Computed values

crystal & space group & functional & bulk modulus calculated with the HSE06 hybrid functional [GPa] & HSE06 shear modulus G [GPa] & Young's modulus calculated with HSE06 [GPa] \\
\hline
BaY$_{2}$NiO$_{5}$ & P4/mbm, tetragonal & HSE06 hybrid DFT & 154 & 84 & 212 \\
BeCo2O4 & Fd-3m & HSE06 hybrid DFT & 253 & 155 & 386 \\